Calculated properties

HfAlNbN3 (P-3m1), P-3m1-type order, 33% pairs of dissimilar atoms
functional: DFT-PBEsol
volume per atom: 10.2 Å³/atom

AgInSn (C2/m), -2% uniaxial strain along [001]
functional: PET-MAD-S 1.6 (machine-learned potential)
volume per atom: 24.6 Å³/atom